First-principles data

According to DFT-PBEsol, orthorhombic Ag₄In₃Sb (Cmmm, #65) has a ΔEf of 0.12 eV atom⁻¹.

At the PET-OMat-S (machine-learned potential) level, orthorhombic Fe₅CoMn₆ (Immm, #71) shows a ΔEf of 0.00 eV atom⁻¹.

At the RPA@r²SCAN level, hexagonal KZnP (P-6m2, #187) shows a ΔEf of -0.56 eV atom⁻¹.

According to PET-OMAD-S (machine-learned potential), orthorhombic Ga₇N₃P₃As (Imm2, #44) has a ΔEf of -0.28 eV atom⁻¹.

According to N12, MgHg3STe3 (Amm2) has a ΔEf of -0.23 eV atom⁻¹.

According to optB88-vdW, trigonal Sc₃C₂ (P-3m1, #164) (remark: doubtful: it includes the strain energy of another functional's geometry) has a ΔEf of -0.61 eV atom⁻¹.

According to DFT-PBEsol, orthorhombic CaFeF₅ (Immm, #71) (remark: doubtful: it relaxed to a cell whose proportions differ from the given one's by over 8%) has a ΔEf of -2.93 eV atom⁻¹.

According to DFT (LDA), monoclinic ordered AuAsSe₀.₅S₀.₅ (Pc, #7) (remark: doubtful: it includes the strain energy of another functional's geometry) has a ΔEf of 0.01 eV atom⁻¹.

According to DFT (r2SCAN), orthorhombic Lu₂Cu₂SrPbS₆ (Amm2, #38) has a ΔEf of -1.62 eV atom⁻¹.

According to DFT (r2SCAN), cubic Ca₃MgO (Pm-3m, #221) has a ΔEf of -1.24 eV atom⁻¹.

According to optB86b-vdW, TiNiSi2 (Pmn21) (remark: doubtful: it includes the strain energy of another functional's geometry) has a ΔEf of -0.54 eV atom⁻¹.

According to RPA@r²SCAN, monoclinic HgAsP (C2, #5) (remark: doubtful: it includes the strain energy of another functional's geometry) has a ΔEf of 0.14 eV atom⁻¹.

According to DFT (r2SCAN), trigonal RbCoBiCl₆ (P312, #149) (spins ferromagnetic) has a ΔEf of -1.31 eV atom⁻¹.

According to rVV10, orthorhombic ordered HgSn₀.₅Si₀.₅P₂ (Aem2, #39) has a ΔEf of 0.04 eV atom⁻¹.

According to vdW-DF-C09, monoclinic Na₂YSbTe₄ (P2/m, #10) (remark: doubtful: it includes the strain energy of another functional's geometry) has a ΔEf of -0.93 eV atom⁻¹.

At the DFT (r2SCAN) level, tetragonal Ba₂Cd₂AsSbF₂ (P4mm, #99) shows a ΔEf of -2.04 eV atom⁻¹.

According to DFT (r2SCAN), orthorhombic La₃Y₅ScGa₆ (F222, #22) (remark: doubtful: it includes the strain energy of another functional's geometry) has a ΔEf of -0.52 eV atom⁻¹.

At the DFT (r2SCAN) level, rhombohedral YSc₂In₂N₅ (R3m, #160) shows a ΔEf of -1.24 eV atom⁻¹.

According to DFT (LDA), Ba2ZnHgO4 (P2/m) (remark: doubtful: it includes the strain energy of another functional's geometry) has a ΔEf of -1.98 eV atom⁻¹.

At the DFT (LDA) level, cubic BiAlH₆ (Fm-3m, #225) shows a ΔEf of 0.21 eV atom⁻¹.

According to RPA@r²SCAN, tetragonal AgYF₄ (P4/mmm, #123) has a ΔEf of -3.27 eV atom⁻¹.

According to hybrid DFT (HSE06), orthorhombic Y₃Si₅N₉O (Pbcm, #57) has a ΔEf of -1.66 eV atom⁻¹.

According to RPA@r²SCAN, tetragonal CBrN (I4mm, #107) has a ΔEf of 0.47 eV atom⁻¹. In the lab, CBrN (Pmmn) shows a formation enthalpy of 33.58 kcal/mol (298 K).

According to SCAN, orthorhombic TlKS (Pnma, #62) has a ΔEf of -0.87 eV atom⁻¹.

At the DFT (LDA) level, Pb3Sn2Se2Te3 (C2/m) shows a ΔEf of -0.37 eV atom⁻¹.

At the DFT (r2SCAN) level, hexagonal ScTl₃C₃ (P6₃/mmc, #194) shows a ΔEf of 0.97 eV atom⁻¹.

At the DFT (LDA) level, SiSe2 (Pa-3) shows a ΔEf of -0.07 eV atom⁻¹. As measured, SiSe2 (phase not stated) has a formation enthalpy of -177.6 kJ/mol (single crystal, 298.15 K, fluorine combustion calorimetry).

According to DFT (r2SCAN), trigonal TlGeTe₃ (P-31m, #162) (remark: doubtful: it includes the strain energy of another functional's geometry) has a ΔEf of -0.08 eV atom⁻¹.

At the DFT-PBEsol level, ReW3O12 (Im-3m) shows a ΔEf of -2.06 eV atom⁻¹.

According to DFT (r2SCAN), tetragonal ordered WNi₃Si₀.₅Ge₁.₅ (I4mm, #107) has a ΔEf of -0.02 eV atom⁻¹.

At the SevenNet-0 (machine-learned potential) level, orthorhombic Ag₅Pd₅Sn₂ (Pmmm, #47) shows a ΔEf of -0.18 eV atom⁻¹.

According to WC, orthorhombic Ba₄Ga₃Pb (Pmm2, #25) (remark: doubtful: it includes the strain energy of another functional's geometry) has a ΔEf of -0.51 eV atom⁻¹.